First-principles data

compound  space group  method  remark  energy of mixing ΔE_mix (reference states: Pb₂SeTe and Pb₂STe, both in space group P4/mmm) [meV per atom]
Pb₄SeSTe₂  P4/mmm  HSE06  doubtful: it includes the strain energy of another functional's geometry  1.839